First-principles data

We ran EAM (force field) on CoNiAg<sub>4</sub> (P4/mmm) and found that its lowest optical phonon at the zone centre (negative if imaginary) is 64.86 cm⁻¹.
We ran r2SCAN meta-GGA on MgZnGa (F-43m) and found that its lattice constant a is 6.083 Å, its density is 4.705 g/cm³ and its mean distance to the nearest neighbour is 2.634 Å.
We ran SG4 on SnSbAs<sub>2</sub> (Cm) and found that its calculated band gap is 0.00 eV.
When Al<sub>4</sub>GaN<sub>5</sub> (Immm) is calculated with r2SCAN+D4, the calculated smallest direct gap is 4.249 eV.
When TlAgS (P-6m2) is calculated with DFT (PBEsol) (remark: without LO-TO splitting), the highest zone-center phonon is 228 cm⁻¹.
When yttrium oxide (C2/m) is calculated with r2SCAN meta-GGA, the mean electronic relative permittivity is 4.111 and the long-wavelength refractive index (mean over directions) is 2.028. When Y2O3 (Ia-3) is measured, the electronic permittivity is 3.7 (from n squared) and the refractive index is 1.86 (at 4000 nm).
We ran HISS on Nb2PdPt5 (C222) and found that its volume is 15.3 Å³ per atom.
We ran r2SCAN meta-GGA on TiIrRhPt (Pmmm) (remark: doubtful) and found that its energy of mixing from TiIrPt2 and TiIrRh2 in the P4/mmm structure is -42.88 meV/atom.
When Cs<sub>2</sub>PbSe<sub>2</sub>O<sub>8</sub> (R-3m) is calculated with MACE-MPA-0 (machine-learned potential), the shear modulus (Hill average) is 5.61 GPa, the Young's modulus (Hill average) is 15.31 GPa, the elastic constant C11 is 42.72 GPa, the elastic constant C12 is 26.19 GPa, the elastic constant C13 is 8.92 GPa and the elastic constant C33 is 18.89 GPa.
We ran r2SCAN+rVV10 on Sr<sub>2</sub>TeBrCl (P3m1) and found that its calculated band gap is 3.33 eV.
When Li6AsO5I (F-43m) is calculated with vdW-DF2, the lowest optical phonon at the zone centre (negative if imaginary) is 105.5 cm⁻¹.
We ran r2SCAN+rVV10 on Sn2ZnO2Cl2 (C2/m) and found that its electron effective mass is 0.46 electron masses.